Within r2SCAN+rVV10, C10H8CdCl4N2 [P21/c] is found to have a mean N Bader volume of 13.5 Å^3, a mean H Bader volume of 5.8 Å^3, a mean Cd Bader volume of 15.5 Å^3, a mean C Bader volume of 10.1 Å^3 and a mean Cl Bader volume of 30.0 Å^3.